Computed values

Formula  Symmetry  Case  expt.  Theory  Computed bandgap energy [eV]
rock-salt CdS  Fm-3m  (001) surface, 8.1 Å film  bulk CdS (phase not stated): band gap = 2.3 eV (Pt-loaded photocatalyst)  HSE06 hybrid DFT  0.87